V_O–N complex near the a-HfO2/a-InGa3Zn2O8 interface, z = 0.7 Å into amorphous InGa3Zn2O8, with z = 0 at interface 1
functional: HISS
remark: one site in one model; shallow levels aren't counted; includes a wider rearrangement of the stack; a more oxidized form may be more stable
stable charge state at the VBM of amorphous InGa3Zn2O8: 5 e